compound & system & functional & remark & result \\
\hline
bare amorphous InGaZnO4 & surface Ga atom (bonded to 4 O, and to S of the adsorbate; 1.7 Å below the adsorbate-free surface's top heavy atom) beside intact adsorbed EtSH, coverage 0.86 per nm² & r2SCAN ΔSCF on r2SCAN+rVV10 geometries & its lab check passed, but had no case like this; one small patch, and a learned potential made the glass; its calibration, in a metal, may not carry over; at best metastable, as a reacted form is lower & Ga 2p3/2 XPS binding energy referred to the vacuum level of the surface before adsorption and calibrated to a single measured peak 1122.80 eV \\
fluorinated β-Ga2O3(010), with 2.9 terminal F and 8.7 bridging F per nm² & surface Ga atom (bonded to 3 O and F; 3.0 Å below the surface's top heavy atom; one of 4 alike) & r2SCAN ΔSCF on r2SCAN+rVV10 geometries & its lab check passed, but had no case like this; the surface is metastable, as it has a lower form; its calibration, in a metal, may not carry over & Ga 2p3/2 CEBE (vs. vacuum, calibrated to one measured line) 1124.95 eV \\